Simulation summary

| Formula | Symmetry | Case | Functional | Remark | Heat of formation [eV atom⁻¹] | expt. |
|---|---|---|---|---|---|---|
| ordered CuGa0.5In0.5S2 | #82 | - | GGA-PBE | - | -0.53 | - |
| CaAu2Cd | #225 | - | GGA-PBEsol | - | -0.54 | - |
| BiRuO3 | #161 | - | DFT-LDA | doubtful: it includes the strain energy of another functional's geometry | -1.29 | - |
| Mo6GaBi | #200 | - | vdW-DF2 | doubtful: it includes the strain energy of another functional's geometry | 0.44 | - |
| Y2C2N4O | C2/c | - | MACE-MPA-0 (machine-learned potential) | - | -1.31 | - |
| Pb3SnS2Te2 | P4/mmm | - | SCAN | doubtful: it includes the strain energy of another functional's geometry | -0.36 | - |
| CsCuMnF5 | #74 | - | PBE+U | - | -2.61 | - |
| Cs2CuBiCl6 | P4/mmm | - | GGA-PBEsol | - | -1.29 | - |
| ordered MnTe0.75Se0.25 | #166 | - | GGA-PBEsol | doubtful | 0.03 | - |
| Ti4IrAg3 | #123 | - | SCAN | doubtful: it includes the strain energy of another functional's geometry | -0.21 | - |
| ordered CdZr0.5Ti0.5O3 | #123 | - | DFT-LDA | doubtful: it includes the strain energy of another functional's geometry | -2.56 | - |
| TaV3O8 | Pmmm | - | GGA-PBE | - | -2.46 | - |
| LuAgF4 | #166 | - | SevenNet-0 (machine-learned potential) | - | -3.05 | - |
| cubic perovskite PbTiO3 | - | starting symmetry: Pmmm | MACE-MPA-0 (machine-learned potential) | - | -2.43 | PbTiO3 (tetragonal, P4mm): formation enthalpy -1145.2 kJ/mol (298 K) |
| HfNbAlC | #187 | - | SevenNet-l3i5 (machine-learned potential) | - | -0.63 | - |
| LaIn2N3 | #164 | - | r2SCAN+rVV10+SOC | - | -0.49 | - |
| Pb2GeS3 | #156 | - | MACE-MPA-0 (machine-learned potential) | - | -0.40 | - |
| ordered PbZr0.5Hf0.5O3 | #123 | - | GGA-PBE | - | -2.48 | - |
| YScN2 | #12 | - | PET-MAD-S 1.6+D3(BJ) (machine-learned potential) | - | -2.13 | - |
| MnPtAgPb | #216 | - | GGA-PBEsol | - | 0.13 | - |
| Cd2HgZnSe4 | Cm | - | r2SCAN+D3(BJ) | doubtful: it includes the strain energy of another functional's geometry | -0.61 | - |
| cubic ZrC | - | - | optB86b-vdW | - | -0.99 | formation enthalpy -47.7 kcal/mol (298 K) |
| Cd2HfZrO6 | I4/m | - | SevenNet-0 (machine-learned potential) | - | -2.39 | - |
| CsNiP3O9 | P-6c2 | - | PBE+U | - | -2.50 | - |